{"formula": "NaAg₂GaCl₆", "sg": "R3, rhombohedral", "xc": "r2SCAN+SOC", "average electron effective mass [mₑ]": 0.43}
{"formula": "AgGaP₂Se₅S", "sg": "P1, triclinic", "xc": "HSE06+D3(BJ)", "average electron effective mass [mₑ]": 0.24}
{"formula": "LiTaN2", "sg": "R-3m", "xc": "DFT (r2SCAN)", "average electron effective mass [mₑ]": 0.53}
{"formula": "AuBiO4", "sg": "I-4", "xc": "HLE16", "average electron effective mass [mₑ]": 0.85}
{"formula": "Mg2Si2PSbAs2", "sg": "C2", "xc": "hybrid DFT (HSE06)", "average electron effective mass [mₑ]": 0.29}
{"formula": "MgInBr₂Cl", "sg": "P4/mmm, tetragonal", "xc": "DFT (LDA)", "average electron effective mass [mₑ]": 0.28}
{"formula": "Hf₄Ir₄Bi₃Sb", "sg": "P4̄3m, cubic", "xc": "hybrid DFT (HSE06)", "average electron effective mass [mₑ]": 0.08}
{"formula": "Cd2SrS3", "sg": "Immm", "xc": "SOGGA11", "average electron effective mass [mₑ]": 0.16}
{"formula": "RbZnLuBr6", "sg": "P312", "xc": "hybrid DFT (HSE06)", "average electron effective mass [mₑ]": 0.55}
{"formula": "ZnSiO₃", "sg": "R3c, rhombohedral", "xc": "TASK", "average electron effective mass [mₑ]": 0.38}
{"formula": "MgCdZn₂Te₂S₂", "sg": "Cm, monoclinic", "xc": "optPBE-vdW", "average electron effective mass [mₑ]": 0.12}
{"formula": "ordered KCl₀.₂I₀.₈", "sg": "Immm, orthorhombic", "xc": "MGGAC", "average electron effective mass [mₑ]": 0.40}
{"formula": "Rb4TeSe", "sg": "P4/mmm", "xc": "DFT (LDA)", "average electron effective mass [mₑ]": 0.29}
{"formula": "RbKAgSb", "sg": "Ama2, orthorhombic", "xc": "vdW-DF-cx", "average electron effective mass [mₑ]": 0.48}
{"formula": "Mg₂Zn₂Se₃Te", "sg": "Cm, monoclinic", "xc": "HSEsol", "average electron effective mass [mₑ]": 0.15}
{"formula": "Sr₆SeSTe₄", "sg": "C2/m, monoclinic", "xc": "DFT (r2SCAN)", "remark": "doubtful", "average electron effective mass [mₑ]": 0.38}